We ran r²SCAN on a Zn atom occupying a Co lattice site in cobalt disilicide (Fm-3m) and found that its net Bader charge of zinc is -0.50 e, its μ(Zn) is 0 Bohr magnetons, its defect relaxation volume is 6.9 Å^3 and its d_min(Zn-Si) is 2.44 Å.
When a Zn atom occupying a Ta lattice site in tantalum diboride (P6/mmm) is calculated with r²SCAN, the net Bader charge of zinc is 1.02 e, the μ(Zn) is 0 Bohr magnetons, the defect relaxation volume is -0.4 Å^3, the d_min(Zn-B) is 2.42 Å and the d_min(Zn-Ta) is 3.08 Å.
When a surface Zn atom (bonded to 4 O, and to O of the adsorbate; 1.2 Å below the adsorbate-free surface's top heavy atom) beside reacted H2O2 (split into HO2 (on Zn) and H (on O)) on hydroxylated wurtzite ZnO(0001) (5.6 bridging OH/nm²) (at a coverage of 0.92/nm²) is calculated with r2SCAN on r2SCAN+rVV10 geometries (remark: the slab has an unscreened polarization field; other products may be lower), the ground-state Bader charge of Zn is 1.33 e and the Bader atomic charge q(Zn) in the core-hole final state, hole charge counted is 1.91 e.